According to r2SCAN meta-GGA, CsGaO2 in Fd-3m, No. 227 has a ΔE_f of -1.96 eV atom⁻¹.
According to r2SCAN+U, the (011) facet of Y16Mo15O48Te in P-1, No. 2 (remark: may be polar) has an E_surf of 1.60 J m⁻².
At the DFT-LDA level, Sc4HfN5 in Immm shows a ΔE_f of -2.33 eV atom⁻¹.
At the r2SCAN meta-GGA level, ordered Rb1.5K0.5TeO3 in P-3m1, No. 164 shows a total magnetic moment per atom of 0.00 μB/atom.
According to G0W0 with the Bethe-Salpeter equation (from r2SCAN), ZrGe2O6 in P-31m, No. 162 (remark: estimated for the indirect exciton, with the direct one at 5.38 eV) has a theoretical G0W0+BSE optical gap of 5.16 eV.
According to GW (G₀W₀@r2SCAN), Ba2ZnAs2 in Ibam, No. 72 (start: r²SCAN) has a theoretical E_g of 1.37 eV.
At the r2SCAN+rVV10 level, CeSb2 in Cmce, No. 64 shows a mean formation energy of a set of vacancies of 1.68 eV.
According to r2SCAN meta-GGA, βII-Li3VO4 has a bulk modulus of 70 GPa.